1. CaO (P63/mmc), (10-10) surface: r²SCAN ionisation energy 2.89 eV
2. Gd4Ti3O12 (P21/c, no. 14): HSE06 calculated band gap 4.19 eV